When a neutral vacancy on the francium sublattice (V_Fr) in FrHClBr (space group Pm) (32-atom cell, from the pure elements) is calculated with r2SCAN, the defect formation enthalpy ΔHf is 5.35 eV.
We ran PBEsol on EuGaGe (space group P63/mmc) and found that its electronic density of states near the Fermi level (within about 0.4 eV) is 2.074 states/eV per atom, its spin polarization ratio near the Fermi energy is 86.65 % and its maximum local spin moment is 6.773 μB.
When a neutral C vacancy (site 2 of 2) in Zr4AlC3 (space group P63/mmc) (48-atom cell, from the pure elements) is calculated with HSE06 (remark: doubtful: it includes the strain energy of another functional's geometry), the defect formation enthalpy ΔHf is 2.62 eV.
When hafnium on the lanthanum site (Hf_La) (site 3 of 3) in La5BaSb6 (space group C2/m) (1 in 15) is calculated with HSE06, the electronic density of states near the Fermi level (within about 0.4 eV) is 0.297 states/eV per atom.
We ran sX-LDA on PdRb2F6 (111) (space group Fm-3m) (14.8 Å film) and found that its CBM depth below vacuum is 4.61 eV.
We ran r2SCAN on a neutral vacancy on the barium sublattice (V_Ba) (site 2 of 3) in LaBa5O6 (space group C2/m) (36-atom cell) and found that its electronic density of states near the Fermi level (within about 0.4 eV) is 0.122 states/eV per atom.
We ran r2SCAN on Si substituting for As (site 1 of 2) in Sc6P2As3Sb (space group P-1) (1 in 9) and found that its a-axis length is 3.875 Å, its cell parameter along the b axis is 7.796 Å, its unit cell dimension c is 8.677 Å, its ⟨dNN⟩ (dopant site, 6-fold coordination) is 2.698 Å and its volume change per atom is 0.010 %.
When a (110) film of TiRh8 (about 11 Å thick ({100} on the underlying cubic axes), with Pt for the outermost Rh) is calculated with vdW-DF2, the workfunction is 5.18 eV.
When ZnCuLaMg (110) (space group F-43m) (9.7 Å film) is calculated with PET-MAD-S 1.6 (machine-learned potential), the E_surf is 0.91 J m-2.
We ran PBEsol on a neutral W interstitial in YW4O12 (space group I4/mmm) (34-atom cell, from the pure elements) and found that its defect formation enthalpy ΔHf is 4.72 eV.
When a neutral niobium interstitial (Nb_i) in Nb2BaNaO6 (space group Cmmm) (30-atom cell) is calculated with HSE06, the electronic density of states near the Fermi level (within about 0.4 eV) is 0.202 states/eV per atom.
When NbTiZr2N4 (11-20) (space group P-6m2) (4.6 Å film) is calculated with r2SCAN+rVV10, the workfunction is 3.78 eV.
We ran vdW-DF2 on PdRuLaSi2 (100) (space group I-4m2) (6.2 Å film) and found that its electronic density of states near the Fermi level (within about 0.2 eV) is 0.736 states/eV per atom.
We ran MS-PBEl on a neutral germanium interstitial (Ge_i) in PtIr3Ge4 (space group Pm) (32-atom cell) and found that its electronic density of states near the Fermi level (within about 0.4 eV) is 0.197 states/eV per atom.
We ran r2SCAN+SOC on InIrY2 (110) (space group P4/mmm) (12.1 Å film) (remark: doubtful) and found that its electronic density of states near the Fermi level (within about 0.2 eV) is 0.561 states/eV per atom.
We ran r2SCAN on MnSr2O3F (100) (space group P4/nmm) (9.5 Å film) (remark: not the ground state) and found that its theoretical Eg is 0.00 eV.
We ran vdW-DF2 on CuRh9Mn2 (space group P4/mmm) and found that its electronic density of states near the Fermi level (within about 0.4 eV) is 1.323 states/eV per atom, its spin polarization ratio near the Fermi energy is 26.37 % and its maximum local spin moment is 2.659 μB.
We ran r2SCAN+SOC on Mo2V3 (11-20) (space group R-3m) (4.2 Å film) and found that its workfunction is 4.55 eV.
We ran HSE06 on silicon on the gallium site (Si_Ga) (site 1 of 3) in Ga5InP4As2 (space group C222) (1 in 10) and found that its theoretical widest gap in the density of states around EF is 1.435 eV and its theoretical energy separation between the highest filled and lowest empty states is 0.000 eV.
When nickel on the rhodium site (Ni_Rh) in CsCl-type InRh (6.25% Ni) is calculated with PBEsol, the electronic density of states near the Fermi level (within about 0.4 eV) is 0.520 states/eV per atom.
When lead on the aluminum site (Pb_Al) (site 2 of 4) in Al8WHf3 (space group R3m) (1 in 32) is calculated with PBEsol, the substitution energy is 2.57 eV.
When CeRh2Ge2 (space group I4/mmm) is calculated with r2SCAN (remark: doubtful: it includes the strain energy of another functional's geometry), the E_form is -0.93 eV per atom.
We ran r2SCAN+SOC on a neutral aluminum-on-silicon antisite (Al_Si) in Al2LaSi2 (space group P-3m1) (45-atom cell, from the pure elements) and found that its defect formation enthalpy ΔHf is 0.85 eV.
We ran r2SCAN on Au3Mg2Ca3 (space group P6_3/mcm) and found that its a-axis length is 8.584 Å and its unit cell dimension c is 5.988 Å.